Task: estimate the HSE06 result for TaW3Nb2 (Cmm2).
Answer: volume 16.8 Å³ per atom

Q: What does BEEF-vdW give for AgF6KTi (No. 149)?
A: The volume is 18.5 Å³ per atom.

Q: What does HISS give for chalcopyrite N2SiZn (+2% biaxial strain in the (110) plane)?
A: The volume is 10.4 Å³ per atom.

Task: estimate the PBEsol result for Fe3GaSi2 (No. 191) (+1.6% biaxial strain in the (0001) plane).
Answer: volume 13.4 Å³ per atom